SOGGA gives CsZnBiBr6 [P312] an elastic stiffness coefficient c33 of 14.77 GPa, an elastic stiffness coefficient c44 of 5.02 GPa, a VRH Poisson's ratio of 0.347, a polycrystalline longitudinal sound velocity of 2.152 km s⁻¹, a vt (polycrystal) of 1.041 km s⁻¹ and a Debye temperature (elastic) of 103.2 K.
DFT (PBEsol) predicts that rhombohedral Hf₂WAl₃ [R3̄m, #166] has an elastic stiffness coefficient c33 of 286.4 GPa, an elastic stiffness coefficient c44 of 110.3 GPa, a VRH Poisson's ratio of 0.233, a polycrystalline longitudinal sound velocity of 5.312 km s⁻¹, a vt (polycrystal) of 3.135 km s⁻¹ and a Debye temperature (elastic) of 400.6 K.